Simulation summary

crystal; space group; case; functional; remark; result
PdTaNbS6; -; 2D sheet; PBE; -; work function 5.49 eV
HfGeO4 (hafnium germanate); No. 115; using the HfZrO4 cell parameters; PBE; -; computed smallest direct gap 0.204 eV
InSbSe2Te; No. 160; -; PBE+D3(BJ); without LO-TO splitting; highest zone-center phonon 187 cm-1
Fe3CoPdNi; No. 38; -1.5% uniaxial deformation along [001]; PBEsol; -; "lattice constant a 3.585 Å; lattice constant b 3.664 Å; lattice constant c 10.59 Å; density 9.351 g/cm³; mean distance to the nearest neighbour 2.475 Å; shortest distance from Pd to its first shell of neighbours 2.559 Å"